DFT results

With r2SCAN meta-GGA, we obtain for SnSi<sub>2</sub> (Imma) (at 0.5 GPa) a volume of 24 Å³ per atom. With r2SCAN meta-GGA, we obtain for SrSn5 (P6/mmm) an E<sub>form</sub> of -0.2 eV per atom. With PET-OMat-S (machine-learned potential), we obtain for CrMn<sub>2</sub>Ga (Fm-3m) ((001) biaxial strain, ε = +1.2%) (remark: without LO-TO splitting) a highest-frequency Γ mode without LO–TO splitting of 266 1/cm. With PET-OMat-S (machine-learned potential), we obtain for Sc<sub>4</sub>Au<sub>3</sub>In (R-3m) ((10-10) biaxial strain, ε = -2%) (remark: without LO-TO splitting) a highest-frequency Γ mode without LO–TO splitting of 213 1/cm. With PET-OMat-S (machine-learned potential), we obtain for LaMoGeN (P4/nmm) a C<sub>11</sub> of 149.0 GPa, a C<sub>12</sub> of 127.2 GPa, a C<sub>13</sub> of 95.15 GPa, a C<sub>33</sub> of 279.9 GPa and a C<sub>44</sub> of -52.91 GPa. With HISS, we obtain for Ba2FeTaO6 (Fm-3m) (remark: not the ground state) a lowest zone-centre optic mode frequency (negative when imaginary) of 131.0 1/cm. With r²SCAN+rVV10, we obtain for Pb2GeSiS8 (C2/m) (remark: doubtful: the gap is so narrow that the bands may be crossed or inverted) a calculated bandgap energy of 0.1 eV. Calculations on NaCu<sub>2</sub>VSe<sub>4</sub> (P-42m) with HSE06 hybrid DFT yield a lowest zone-centre optic mode frequency (negative when imaginary) of 56.42 1/cm. Calculations on Cu<sub>2</sub>GeS<sub>3</sub> (P31m) with HSE06 hybrid DFT yield an average DOS within approximately ±0.4 eV of the Fermi level of 0.142 states/eV per atom. Calculations on CsBr<sub>2</sub> (C2/m) with DD-r²SCANH yield a calculated bandgap energy of 4.0 eV. Calculations on ordered Sn<sub>0.5</sub>Si<sub>0.5</sub>O<sub>2</sub> (I-4) with DFT-LDA (remark: doubtful: it includes the strain energy of another functional's geometry) yield an E<sub>form</sub> of -2.3 eV per atom. With r2SCAN meta-GGA, we obtain for two-layer pseudowollastonite (CaSiO3) (C2/c) (+2.4% uniaxial strain along [001]) a largest Ca–ligand distance in the first coordination shell of 2.636 angstrom and a mean transverse normal strain of -0.859 %.